At the TASK level, AlRhLi₂ (F4̄3m) (remark: not checked against measurements) shows a ballistic conductance per area (across the (001) plane) of 0.794 ×10¹⁵ S/m², a ballistic conductance per area (across the (110) plane) of 0.747 ×10¹⁵ S/m², a ballistic conductance per area (across the (111) plane) of 0.757 ×10¹⁵ S/m² and a ballistic conductance per area (mean over all planes) of 0.769 ×10¹⁵ S/m².
At the DFT (PBEsol) level, Mg₂BaSi₂ (I4/mmm) (r2SCAN structure) shows a ballistic conductance per area (across the (001) plane) of 0.172 ×10¹⁵ S/m², a ballistic conductance per area (across the (100) plane) of 0.172 ×10¹⁵ S/m², a ballistic conductance per area (across the (110) plane) of 0.175 ×10¹⁵ S/m², a ballistic conductance per area (across the (101) plane) of 0.178 ×10¹⁵ S/m² and a ballistic conductance per area (across the (111) plane) of 0.178 ×10¹⁵ S/m².
According to LAK, ZrSi₂ (Cmcm) (r2SCAN structure, axes c < a < b) has a ballistic conductance per area (across the (001) plane) of 0.373 ×10¹⁵ S/m², a ballistic conductance per area (across the (100) plane) of 0.328 ×10¹⁵ S/m², a ballistic conductance per area (across the (010) plane) of 0.204 ×10¹⁵ S/m², a ballistic conductance per area (across the (110) plane) of 0.324 ×10¹⁵ S/m², a ballistic conductance per area (across the (101) plane) of 0.343 ×10¹⁵ S/m² and a ballistic conductance per area (across the (011) plane) of 0.368 ×10¹⁵ S/m².
According to r2SCAN meta-GGA, PbTi₂C MAX phase (r2SCAN structure) has a ballistic conductance per area (across the (0001) plane) of 0.284 ×10¹⁵ S/m², a ballistic conductance per area (across the (10-10) plane) of 0.694 ×10¹⁵ S/m², a ballistic conductance per area (across the (11-20) plane) of 0.690 ×10¹⁵ S/m² and a ballistic conductance per area (across the (10-11) plane) of 0.688 ×10¹⁵ S/m².
According to RPBE, Pd₂Nb (Immm) (remark: not checked against measurements) has a ballistic conductance per area (across the (111) plane) of 0.971 ×10¹⁵ S/m² and a ballistic conductance per area (mean over all planes) of 0.851 ×10¹⁵ S/m².
At the HSE06 hybrid DFT level, Pd₅La₃Si (Imma) (r2SCAN structure, axes a < c < b) shows a ballistic conductance per area (across the (001) plane) of 0.218 ×10¹⁵ S/m², a ballistic conductance per area (across the (100) plane) of 0.276 ×10¹⁵ S/m², a ballistic conductance per area (across the (010) plane) of 0.223 ×10¹⁵ S/m², a ballistic conductance per area (across the (110) plane) of 0.265 ×10¹⁵ S/m², a ballistic conductance per area (across the (101) plane) of 0.256 ×10¹⁵ S/m² and a ballistic conductance per area (across the (011) plane) of 0.227 ×10¹⁵ S/m².
At the LAK level, Li2Rh3B2 (Pbam) (r2SCAN structure, axes c < a < b) shows a ballistic conductance per area (across the (111) plane) of 0.364 ×10¹⁵ S/m².
According to LAK, Lu2MgGe2 (P4/mbm) (r2SCAN structure) has a ballistic conductance per area (across the (001) plane) of 0.287 ×10¹⁵ S/m², a ballistic conductance per area (across the (100) plane) of 0.197 ×10¹⁵ S/m², a ballistic conductance per area (across the (110) plane) of 0.185 ×10¹⁵ S/m², a ballistic conductance per area (across the (101) plane) of 0.275 ×10¹⁵ S/m² and a ballistic conductance per area (across the (111) plane) of 0.264 ×10¹⁵ S/m².